Crystal  Case  Method  Remark  Al-Cl bond length in the transition state (breaking bond) [Å]  ν‡ (magnitude of the imaginary frequency, fixed slab) [cm⁻¹]  net Bader charge of the adsorbate at the transition state [e]  ΔE_ZPE‡ for the forward reaction [eV]
reaction Al(CH₃)₂Cl* → Al(CH₃)₂* + Cl* on Al-terminated Al₃Ta(110) precovered with 3.6 N(CH₃)₂ per nm²  periodic surface cell of 1.4 square nanometres  rev-vdW-DF2  the layer rearranges into a higher form than its reference, and a lower one may exist  3.34  52  -0.92  -0.05
the reaction AlHCl2* → AlHCl* + Cl* on Al-terminated NiAl(100)  -  rev-vdW-DF2  -  2.98  82  -1.56  0.00
adsorbed Al(C₂H₅)Cl₂ → adsorbed Al(C₂H₅)Cl + adsorbed Cl on η2-CuAl(001) with Al/Cu termination, lattice axes labelled so that b < c < a  -  rev-vdW-DF2  -  3.43  78  -1.33  -0.02
the reaction Al(N(CH3)2)2Cl* → Al(N(CH3)2)2* + Cl* on Al-terminated D023-ZrAl3(110)  -  rev-vdW-DF2  -  3.02  83  -1.46  -0.03